{"formula": "melt-quenched amorphous Si0.59B0.29Al0.07Ba0.05Ox", "xc": "r2SCAN+rVV10", "remark": "a learned potential made the glass", "mean Z*_Al [e]": 2.68, "mean Z*_B [e]": 2.20, "mean Z*_Ba [e]": 2.54, "mean Z*_O [e]": -1.61, "mean Z*_Si [e]": 3.21}